DFT results

Compound; Space group; System; Functional; Result
cubic rocksalt (B1) AlN with calcium and hafnium substituting 4.17% and 4.17% of the cations, respectively; -; fully relaxed, single Al₄₄Ca₂Hf₂N₄₈ SQS; r²SCAN+rVV10; "effective coordination number around N 5.8; mean bond distance of N to its bonded neighbours 2.042 angstrom"
wurtzite GaN; P63mc; Co on Ga's site; r²SCAN; "cobalt Bader net charge at a total defect charge of +2 1.31 e; cobalt Bader net charge at a total defect charge of 0 1.35 e; cobalt Bader net charge at a total defect charge of -1 1.11 e"